Calculated properties

| Formula | Case | Theory | Remark | Bond dissociation energy D_0 [eV] |
|---|---|---|---|---|
| the gas-phase dissociation BH(NMe3) → BH + NMe3 | - | CCSD(T)//ωB97X-D3(BJ) | not checked against measurements; a ground state's spin is unsure | 1.05 |
| gas-phase dissociation ZnEt(vinyl) → Zn(vinyl) + C2H5 | - | B2GP-PLYP-D3(BJ)//ωB97X-D3(BJ) | not checked against measurements | 2.85 |
| ZnCl2(CO) → ZnCl(CO) + Cl (gas phase) | - | ωB97M-V//ωB97X-D3(BJ) | not checked against measurements; a ligand is only loosely held, with no true bond | 4.49 |
| gas-phase dissociation SiMe2Et → SiMeEt + CH3 | - | PBE0-D3(BJ)//ωB97X-D3(BJ) | not checked against measurements | 2.82 |
| gas-phase dissociation GeMeBr → GeBr + CH3 | - | CCSD(T)//ωB97X-D3(BJ) | not checked against measurements | 2.67 |
| the gas-phase dissociation LaCl3(OH2) → LaCl2(OH2) + Cl | - | B2GP-PLYP-D3(BJ)//ωB97X-D3(BJ) | not checked against measurements | 5.53 |
| the gas-phase dissociation Rh(C2H4)2 → Rh(C2H4) + C2H4 | - | PBE0-D3(BJ)//ωB97X-D3(BJ) | not checked against measurements | 1.52 |
| FeOCl2 → FeOCl + Cl (gas phase) | - | B2GP-PLYP-D3(BJ)//ωB97X-D3(BJ) | not checked against measurements; the double hybrid and the other functionals disagree; spin-contaminated; a ground state's spin is unsure | 1.29 |
| the gas-phase dissociation C6H5Br → Ph + Br | parent molecule: bromobenzene | ωB97M-V//ωB97X-D3(BJ) | not checked against measurements | 3.47 |
| the gas-phase dissociation GeH(NMe2) → GeH + NMe2 | - | PBE0-D3(BJ)//ωB97X-D3(BJ) | not checked against measurements | 3.23 |
| WF2Cl4 → WF2Cl3 + Cl (gas phase) | - | ωB97M-V//ωB97X-D3(BJ) | not checked against measurements | 2.19 |
| CoOF2 → CoOF + F (gas phase) | - | ωB97M-V//ωB97X-D3(BJ) | not checked against measurements | 2.54 |
| gas-phase dissociation Sc(OMe) → Sc + OCH3 | - | B2GP-PLYP-D3(BJ)//ωB97X-D3(BJ) | not checked against measurements; spin-contaminated | 4.52 |
| Pt(CO)3(NH3) → Pt(CO)2(NH3) + CO (gas phase) | - | B2GP-PLYP-D3(BJ)//ωB97X-D3(BJ) | not checked against measurements | 0.76 |
| ZnFCl → ZnCl + F (gas phase) | - | r²SCAN-D4//ωB97X-D3(BJ) | not checked against measurements | 5.11 |
| HfOF → HfO + F (gas phase) | - | PBE0-D3(BJ)//ωB97X-D3(BJ) | not checked against measurements | 5.88 |
| gas-phase dissociation As(tBu)Cl2 → AsCl2 + tBu | - | ωB97M-V//ωB97X-D3(BJ) | not checked against measurements | 2.47 |
| CF3CH2I → CF3CHI + H (gas phase) | parent molecule: 1,1,1-trifluoro-2-iodoethane | r²SCAN-D4//ωB97X-D3(BJ) | not checked against measurements | 4.02 |
| CH3CHF2 → CH3CHF + F (gas phase) | parent molecule: 1,1-difluoroethane | B2GP-PLYP-D3(BJ)//ωB97X-D3(BJ) | not checked against measurements | 5.07 |
| the gas-phase dissociation OtBu → Me2CO + CH3 | parent molecule: tert-butoxyl radical | PBE0-D3(BJ)//ωB97X-D3(BJ) | not checked against measurements | 0.19 |
| the gas-phase dissociation Nb(NH2)5 → Nb(NH2)4 + NH2 | - | r²SCAN-D4//ωB97X-D3(BJ) | not checked against measurements | 2.78 |
| ZrF3(OH) → ZrF2(OH) + F (gas phase) | - | ωB97M-V//ωB97X-D3(BJ) | not checked against measurements | 6.71 |
| gas-phase dissociation MgMeCl → MgMe + Cl | - | PBE0-D3(BJ)//ωB97X-D3(BJ) | not checked against measurements | 4.76 |
| gas-phase dissociation GaMeBr → GaMe + Br | - | B2GP-PLYP-D3(BJ)//ωB97X-D3(BJ) | not checked against measurements | 2.39 |